Computed values

r²SCAN on HSE06 geometries gives a F atom occupying an O lattice site adjacent to a S atom occupying an O lattice site in m-hafnium(IV) oxide (charge 0, spin 1/2, on the O site with 3 Hf at a mean 2.08 Å and the O site with 3 Hf at a mean 2.08 Å, about C1 symmetry, nucleus: Hf with 7 O at 2.05 to 2.27 Å, 3.49 Å from the atom with the most spin) (remark: hardly checked against measurements for such a metal; this charge is never the stable one; the orbital term is left out, and may be large; the isotropic part lacks core polarization) an isotropic hyperfine coupling constant of ¹⁷⁷Hf of 6.80 MHz and a ¹⁷⁷Hf dipolar HFC A_dip (A∥ = A_iso + 2A_dip) of -0.37 MHz.